Computed values

## KInAs (C2/m, monoclinic), fixed RbInAs cell
TM results
directionally averaged hole effective mass (harmonic mean): 0.676 m0

## Zn3SiO2F6 (P-3m1)
r²SCAN+D3(BJ) results
remark: doubtful
directionally averaged hole effective mass (harmonic mean): 7.476 m0

## YBrClI (P-1, triclinic), -0.5% strain applied along the [010] axis
rVV10 results
remark: doubtful
directionally averaged hole effective mass (harmonic mean): 3.689 m0

## CsCdIrCl6 (P312, trigonal)
HLE17 results
remark: doubtful
directionally averaged hole effective mass (harmonic mean): 4.070 m0

## Ga3Al2P4Sb (Imm2), +4.5% biaxial strain in the (001) plane
r2SCAN meta-GGA results
directionally averaged hole effective mass (harmonic mean): 0.249 m0
ΔE vs. the undeformed cell: 32.97 meV/atom
mean in-plane stress (negative in compression): 5.113 GPa

## C4H8N3O4P (P1, triclinic)
LMBJ results
remark: doubtful
directionally averaged hole effective mass (harmonic mean): 7.418 m0

## LaH2Br (R-3m, rhombohedral)
vdW-DF results
directionally averaged hole effective mass (harmonic mean): 0.628 m0

## AlB3N4 (Amm2, orthorhombic)
r2SCAN meta-GGA results
directionally averaged hole effective mass (harmonic mean): 1.144 m0

## AlBN2 (P-4m2, tetragonal), +3% (110) biaxial strain, out-of-plane dimension fixed
GLLB-SC results
directionally averaged hole effective mass (harmonic mean): 0.786 m0

## face-centered cubic Rn
MN15-L results
remark: doubtful
directionally averaged hole effective mass (harmonic mean): 1.431 m0

## GST-124 (GeSb2Te4), 2D sheet, uniaxial Δa/a0 = +2% at fixed transverse dimensions, with a the shortest lattice vector
DFT (PBEsol) results
remark: doubtful: the gap is so narrow that the bands may be inverted
directionally averaged hole effective mass (harmonic mean): 0.226 m0

## HfZrTi2O8 (Cm)
r2SCAN meta-GGA results
directionally averaged hole effective mass (harmonic mean): 1.808 m0

## bismuth orthoniobate (BiNbO4) (Cmc21, orthorhombic), (001) plane strained biaxially by +1.5%
DFT (PBEsol) results
directionally averaged hole effective mass (harmonic mean): 1.364 m0
ΔE vs. the undeformed cell: 4.111 meV/atom
mean in-plane stress (negative in compression): 3.511 GPa

## NaInHfF6 (P312, trigonal), (10-10) plane strained biaxially by +3%
DFT (PBEsol) results
directionally averaged hole effective mass (harmonic mean): 1.589 m0
ΔE vs. the undeformed cell: 1.701 meV/atom
mean in-plane stress (negative in compression): 0.761 GPa

## Sr5PbS6 (P-31m, trigonal)
GAM results
directionally averaged hole effective mass (harmonic mean): 0.724 m0
polycrystalline shear modulus in the Voigt-Reuss-Hill approximation: 28.02 GPa
E_Hill: 69.85 GPa
single-crystal elastic constant C11: 81.26 GPa
single-crystal elastic constant C12: 30.45 GPa

## LaAlF6 (Fm-3m, cubic), -1% strain applied along the [110] axis
rSCAN results
remark: doubtful
directionally averaged hole effective mass (harmonic mean): 5.740 m0

## Mg2Cd3S2Te3 (R3m), on the lattice of Mg2Zn3S2Te3
r2SCAN meta-GGA results
directionally averaged hole effective mass (harmonic mean): 0.357 m0

## K2LiAlH6 (Fm-3m)
TASK results
directionally averaged hole effective mass (harmonic mean): 0.781 m0
median photon energy of the optical transitions: 9.436 eV

## CdAl4Sb4Se (R3m, rhombohedral), uniaxial ε_[11-20] = +2.4%, ε⊥ = 0
DFT (PBEsol) results
directionally averaged hole effective mass (harmonic mean): 0.175 m0
ΔE vs. the undeformed cell: 4.550 meV/atom
σ (uniaxial, tension positive): 2.104 GPa

## LuBiO4 (I41/a, tetragonal)
HSE06 hybrid DFT results
remark: doubtful
directionally averaged hole effective mass (harmonic mean): 2.826 m0

## Al6Se5S (P3m1), at 0.5 GPa
r²SCAN+D3(BJ) results
directionally averaged hole effective mass (harmonic mean): 0.492 m0

## Mg7S5Se2 (R-3m, rhombohedral), (0001) plane strained biaxially by -0.8%
DFT (PBEsol) results
directionally averaged hole effective mass (harmonic mean): 0.505 m0
ΔE vs. the undeformed cell: 1.201 meV/atom
mean in-plane stress (negative in compression): -1.319 GPa

## eriochalcite (H4CuO2Cl2)
r²SCAN+rVV10 results
remark: doubtful
directionally averaged hole effective mass (harmonic mean): 3.681 m0

## CsKNa2Cd4P4 (I4mm, tetragonal)
DFT (PBEsol) results
remark: doubtful: the gap is so narrow that the bands may be inverted
directionally averaged hole effective mass (harmonic mean): 0.506 m0

## cubic barium zirconium oxide
TM results
remark: doubtful
directionally averaged hole effective mass (harmonic mean): 1.254 m0

## BaPbSn2O6 (Pmm2), -1.5% biaxial strain in the (010) plane
r2SCAN meta-GGA results
remark: doubtful
directionally averaged hole effective mass (harmonic mean): 1.355 m0

## R-Nb2O5 (C2/m), -2% biaxial strain in the (010) plane
TASK results
directionally averaged hole effective mass (harmonic mean): 1.942 m0

## BaSnHf2O6 (Pmm2, orthorhombic)
vdW-DF-cx results
remark: doubtful
directionally averaged hole effective mass (harmonic mean): 2.442 m0

## Ge8H24N6NiO4 (P-1, triclinic)
MN15-L results
remark: doubtful
directionally averaged hole effective mass (harmonic mean): 3.381 m0

## InAsS3Se (P1, triclinic), fixed InPS3Se cell
DFT (PBEsol) results
remark: doubtful
directionally averaged hole effective mass (harmonic mean): 0.418 m0

## rhombohedral bismuth iron oxide
r2SCAN meta-GGA results
remark: doubtful
directionally averaged hole effective mass (harmonic mean): 1.573 m0

## CH6N4O4 (P21/c, monoclinic), 6 GPa
rVV10 results
remark: doubtful
directionally averaged hole effective mass (harmonic mean): 2.262 m0